Simulation summary

LDA gives trigonal Ge$_2$Sb$_2$Te$_5$ (remark: doubtful: it includes the strain energy of another functional's geometry) a formation energy of -0.06 eV per atom. In experiments on Ge2Sb2Te5 (P-3m1), the formation enthalpy is -96.16 kJ/mol (layered tetradymite-like, 298 K, silver-saturated, extrapolated from 455-505 K, EMF of galvanic cells).
LDA gives Y$_2$TaAsO$_8$ in Cm, monoclinic a calculated E$_{gap}$ of 2.25 eV.